Calculated properties

At the DFT-r2SCAN level, La on Si's site near the interface of nitrided SiO2 on the polar faces of 4H-SiC (2.9 Å into the 4H-SiC from interface 1, the Si face, (0001), of 4H-SiC against nitrided SiO2) (remark: one site in one model; one charge is only metastable) shows a transition level above valence band of 4H-SiC (+2/+1) of -0.23 eV and a transition level above valence band of 4H-SiC (+2/0) of -0.05 eV.